Compound	Case	Theory	Remark	Result
reaction Rh(CH2CHCHCH2)(Cp)* + O* → Rh(CH2CHCHCH)(Cp)* + OH* on Rh(111) precovered with 10.2 O per nm²	1.57 nm² cell	optB88-vdW//rev-vdW-DF2	the same calculation in rev-vdW-DF2 missed its lab check on clean surfaces' barriers; an adsorbate's ring lies on the surface, and has nearly left its metal; only an estimate, as no saddle converged	ETS − EIS, with the reactants adsorbed separately as the initial state 1.43 eV
reaction AlH2(dmap)* → AlH2* + dmap* on Al/Cu-terminated θ-CuAl2(101)	dmap: 1-dimethylamino-2-propoxide	r2SCAN+rVV10//rev-vdW-DF2	the same calculation in rev-vdW-DF2 missed its lab check; the barrier may be far too high, as the path may not begin at the reactant's lowest pose; DFT didn't follow the whole path	saddle-point energy with respect to the gaseous reactant -1.03 eV